Relaxed structures from a DFT study of the reaction La-O + HCl → La-Cl + H-O of one molecule with one La-O bond in amorphous LaAlO3

They can include metastable forms, forms that only their symmetry keeps from distorting, and reference structures, such as a clean host or a free molecule. Many lattices were held, and may come from another functional. Learned potentials proposed many of the starting structures, and made any amorphous part.

A cell of the film after the gas was taken out (21 Al, 21 La and 63 O atoms), relaxed in r2SCAN+rVV10:
105
Lattice="11.3085 -0.0974 0.2055 -0.0969 11.4172 0.0077 0.2044 0.0072 11.6078" pbc="T T T"
O 1.051 5.783 0.448
O 10.999 3.154 0.535
Al 9.429 4.23 0.517
La 3.589 5.709 0.495
O 8.207 5.749 0.613
Al 1.231 10.45 0.708
O 5.193 3.948 0.869
O 6.253 10.037 0.924
O 0.801 0.707 0.998
O 2.459 3.6 1.066
O 8.239 3.033 1.162
O 3.863 1.229 1.273
Al 0.644 4.349 1.422
O 5.302 6.898 1.69
O 0.216 9.229 1.657
Al 4.227 2.863 1.847
La 10.107 7.206 1.766
O 8.703 0.019 1.966
O 10.238 4.924 2.041
Al 7.603 10.02 2.092
O 8.127 8.337 2.248
La 6.892 4.906 2.361
O 2.2 10.488 2.499
La 4.541 10.518 2.51
La 1.635 1.477 2.869
O 5.773 2.598 2.956
O 0.931 4.068 3.143
O 3.302 5.806 3.182
Al 0.754 9.782 3.222
La 7.994 1.779 3.346
Al 4.65 6.91 3.356
O 3.465 3.019 3.514
O 6.776 10.267 3.717
O 3.984 8.482 3.792
Al 2.498 4.443 3.866
O 0.078 11.188 3.942
O 8.235 4.085 4.186
O 9.918 6.953 4.216
O 6.059 6.284 4.251
O 4.194 0.679 4.424
O 0.967 8.487 4.426
Al 4.936 2.346 4.57
La 7.745 7.94 4.682
La 10.372 4.592 4.915
Al 2.664 8.524 4.972
O 0.201 2.207 5.1
O 9.021 0.793 5.236
O 6.564 1.92 5.342
Al 10.711 0.533 5.41
O 1.946 4.24 5.514
Al 10.833 7.724 5.53
O 2.786 10.011 5.877
Al 3.551 0.164 5.956
O 4.635 3.37 6.037
La 6.929 11.186 6
O 9.716 8.993 6.059
La 6.871 4.379 6.158
O 3.058 7.376 6.195
Al 1.403 2.724 6.271
O 8.063 6.429 6.587
O 11.242 6.372 6.577
O 2.483 1.375 6.682
O 6.662 8.8 6.765
O 10.931 0.018 7.078
O 9.205 3.954 7.066
O 4.869 0.005 7.154
La 2.131 5.664 7.335
La 4.388 8.843 7.503
Al 9.746 10.047 7.476
O 0.785 3.405 7.747
Al 7.092 7.349 7.716
O 5.503 6.523 7.827
O 8.292 10.951 7.946
La 9.625 1.997 8.242
La 4.451 2.257 8.164
O 6.24 3.848 8.577
La 9.782 5.818 8.602
La 1.225 11.203 8.644
O 10.669 9.313 8.737
O 2.741 9.511 8.898
O 3.593 4.516 9.036
Al 5.212 5.27 9.015
O 7.996 7.368 9.204
O 0.86 5.832 9.28
O 11.232 1.384 9.74
O 2.825 1.466 9.884
O 5.216 9.007 9.975
La 1.324 3.358 10.065
La 7.009 10.81 10.1
O 8.319 1.382 10.167
O 9.44 4.133 10.274
O 5.437 1.174 10.364
Al 3.509 9.125 10.418
Al 10.439 9.169 10.457
O 5.658 5.839 10.584
Al 1.108 6.864 10.671
La 7.027 3.214 10.806
O 0.433 10.335 10.807
O 2.679 7.66 10.908
O 10.847 7.553 10.994
O 8.913 9.783 11.053
Al 3.876 0.809 11.161
La 7.023 7.596 11.417
O 3.159 10.507 11.507
La 10.178 0.811 11.784
